Computed values

crystal; case; functional; pre-kick average length of its Cu-Cu surface bonds [angstrom]; q_Bader of the kicked Cu (before the kick) [e]; mean Bader charge on the bonded Cu neighbors before the kick [e]
bare Cu(110); recoil ejection of Cu from the surface, kick 50° from the outward normal at a random open azimuth to the Cu atom, which has 7 Cu-Cu bonds to the surface and is outermost, 0.72 nm² cell at 0 K; r2SCAN; 2.48; -0.01; -0.01